KLaO6TiZr (space group P2/m, no. 10), at p = 1.5 GPa
functional: DFT-PBE
theoretical minimum direct band gap: 2.482 eV